Computed values

LuNbO<sub>8</sub>Si<sub>2</sub> in I-4, #82, V<sub>Lu</sub><sup>0</sup> center, simulation box of 60 atoms; WC; net μ<sub>spin</sub> per cell 3 μ_B; max. atomic spin moment m<sub>s</sub> 0.341 μ_B